DFT results

| formula | space group | method | result |
|---|---|---|---|
| AgSn₄Te₅ | I4/mmm | r2SCAN+rVV10 | nearest neighbours (Sn–Te) 2.99 Å; nearest neighbours (Ag–Te) 3.02 Å |
| Y₆RhSe₅ | C2/m | r2SCAN meta-GGA | volume 24.4 Å³/atom |